{"formula": "polar dissociation of an isolated SnH₂(NH₂) molecule to SnH(NH₂)⁺ and H⁻ by electron impact", "xc": "CCSD(T)//ωB97X-D3(BJ)", "remark": "not checked against measurements", "thermochemical threshold energy at 0 K [eV]": 9.27}